First-principles data

| Formula | Symmetry | Functional | Result |
|---|---|---|---|
| CuIn3Bi3 | Fmm2 | LDA | density of states within about 0.2 eV of the Fermi level 0.428 states/eV per atom |
| La2Ir3PdSi4 | P-4m2 | vdW-DF3-opt2 | formation energy -0.98 eV/atom |